Calculated properties

## CuGeSiP₃(0 1 0) surface (Cm, monoclinic)
the study of adsorption in HSE06+D4 (starting from r²SCAN's structures) results
adsorption energy of CO by HSE06+D4: -0.62 eV

## BaAg3F6 (Cmmm), (021) surface
the study of adsorption in HSE06+D4 (starting from r²SCAN's structures) results
adsorption energy of CO by HSE06+D4: -0.24 eV

## Ti₂MoZn(1 1 0) surface (Fm3̄m, cubic)
the study of adsorption in HSE06+D4 (starting from r²SCAN's structures) results
adsorption energy of CO by HSE06+D4: -2.876 eV

## hexagonal GeSb4Te7 (P-3m1), (10-13) surface
the study of adsorption in HSE06+D4 (starting from r²SCAN+D4's structures) results
adsorption energy of CO by HSE06+D4: -0.13 eV

## ZnSnAsP (I212121), (110) surface, slab: large
the study of adsorption in HSE06+D4 (starting from r²SCAN's structures) results
adsorption energy of CO by HSE06+D4: -1.11 eV

## Sc₂TiO₅(1 1 0) surface (Cmc2₁, orthorhombic)
the study of adsorption in HSE06+D4 (starting from r²SCAN's structures) results
adsorption energy of CO by HSE06+D4: -0.46 eV

## LaCuOTe(1 0 2) surface (P4/nmm, tetragonal)
the study of adsorption in HSE06+D4 (starting from r²SCAN's structures) results
adsorption energy of CO by HSE06+D4: -0.50 eV

## ScNbNi₂Sn₂(112̄0) surface (R3m, rhombohedral)
the study of adsorption in HSE06+D4 (starting from r²SCAN+rVV10's structures) results
adsorption energy of CO by HSE06+D4: -2.60 eV

## Sr2TiPt7P3 (I-4m2), (001) surface
the study of adsorption in HSE06+D4 (starting from r²SCAN's structures) results
adsorption energy of CO by HSE06+D4: -1.63 eV

## Sc2SiTe (R-3m), (10-14) surface
the study of adsorption in HSE06+D4 (starting from r²SCAN's structures) results
adsorption energy of CO by HSE06+D4: -0.95 eV

## Zn₃BeTe₄(1 0 2) surface (I4̄2m, tetragonal), slab: large
the study of adsorption in HSE06+D4 (starting from r²SCAN+rVV10's structures) results
adsorption energy of CO by HSE06+D4: -0.86 eV

## TiW₇(1 1 0) surface (Im3̄m, cubic)
the study of adsorption in HSE06+D4 (starting from r²SCAN's structures) results
adsorption energy of CO by HSE06+D4: -2.942 eV

## Hg2In2S (R-3m), (01-15) surface
the study of adsorption in HSE06+D4 (starting from r²SCAN+rVV10's structures) results
adsorption energy of CO by HSE06+D4: -0.15 eV

## RbSb (P21/c), (100) surface
the study of adsorption in HSE06+D4 (starting from r²SCAN+rVV10's structures) results
adsorption energy of CO by HSE06+D4: -0.24 eV

## Nb₂O₅(0 2 3) surface (Cmcm, orthorhombic)
the study of adsorption in HSE06+D4 (starting from r²SCAN's structures) results
adsorption energy of CO by HSE06+D4: -0.54 eV

## HfPt₂Ag(0 0 1) surface (Pmmn, orthorhombic)
the study of adsorption in HSE06+D4 (starting from r²SCAN's structures) results
adsorption energy of CO by HSE06+D4: -1.08 eV

## GdAg₃Br₆(1 0 1̄) surface (C2, monoclinic)
the study of adsorption in HSE06+D4 (starting from r²SCAN+rVV10's structures) results
adsorption energy of CO by HSE06+D4: -0.536 eV

## Mg₂ZnP₂(112̄0) surface (P3m1, trigonal)
the study of adsorption in HSE06+D4 (starting from r²SCAN+rVV10's structures) results
adsorption energy of CO by HSE06+D4: -0.43 eV

## Ag₂CdSiTe₄(0 0 1) surface (I4̄2m, tetragonal)
the study of adsorption in HSE06+D4 (starting from r²SCAN's structures) results
adsorption energy of CO by HSE06+D4: -0.21 eV

## stannite Cu₂HgGeS₄(0 0 1) surface
the study of adsorption in HSE06+D4 (starting from r²SCAN's structures) results
adsorption energy of CO by HSE06+D4: -0.55 eV

## TiPt₂Cu(0 0 1) surface (Pmmn, orthorhombic)
the study of adsorption in HSE06+D4 (starting from r²SCAN's structures) results
adsorption energy of CO by HSE06+D4: -1.23 eV

## Sr₂Bi₂Se₅(0001) surface (P3̄m1, trigonal)
the study of adsorption in HSE06+D4 (starting from r²SCAN+rVV10's structures) results
adsorption energy of CO by HSE06+D4: -0.06 eV

## chalcopyrite MgSnP₂(1 1 0) surface
the study of adsorption in HSE06+D4 (starting from r²SCAN's structures) results
adsorption energy of CO by HSE06+D4: -0.74 eV

## Sn₃O₄(1 0 0) surface (P2₁/c, monoclinic)
the study of adsorption in HSE06+D4 (starting from r²SCAN+rVV10's structures) results
adsorption energy of CO by HSE06+D4: -0.15 eV

## MgCd₂Te₃(0 1 0) surface (Cc, monoclinic)
the study of adsorption in HSE06+D4 (starting from r²SCAN+rVV10's structures) results
adsorption energy of CO by HSE06+D4: -0.52 eV

## TiNb₃O₆(101̄1) surface (R3̄, rhombohedral)
the study of adsorption in HSE06+D4 (starting from r²SCAN's structures) results
adsorption energy of CO by HSE06+D4: -0.65 eV
adsorption energy of H2O by HSE06+D4: -1.24 eV
adsorption energy of CO less that of H2O by HSE06+D4: 0.59 eV

## CdAlSbS(112̄0) surface (R3m, rhombohedral)
the study of adsorption in HSE06+D4 (starting from r²SCAN+rVV10's structures) results
adsorption energy of CO by HSE06+D4: -0.61 eV

## rock salt HfN(1 1 0) surface (Fm3̄m, cubic)
the study of adsorption in HSE06+D4 (starting from r²SCAN's structures) results
adsorption energy of CO by HSE06+D4: -1.798 eV

## Ag₃MnF₇(0 0 1) surface (P4/mnc, tetragonal), slab: large
the study of adsorption in HSE06+D4 (starting from r²SCAN+rVV10's structures) results
adsorption energy of CO by HSE06+D4: -1.06 eV

## ordered GaSb₀.₁₂₅As₀.₈₇₅(1 1 0) surface (F4̄3m, cubic)
the study of adsorption in HSE06+D4 (starting from r²SCAN's structures) results
remark: on one of two sides that nearly tie
adsorption energy of CO by HSE06+D4: -0.44 eV

## Nb₂Pd₃Se₈(1 1 0) surface (Pbam, orthorhombic)
the study of adsorption in HSE06+D4 (starting from r²SCAN+rVV10's structures) results
adsorption energy of CO by HSE06+D4: -0.75 eV

## Hf₄C₃(0001) surface (R3̄m, rhombohedral)
the study of adsorption in HSE06+D4 (starting from r²SCAN's structures) results
adsorption energy of CO by HSE06+D4: -3.36 eV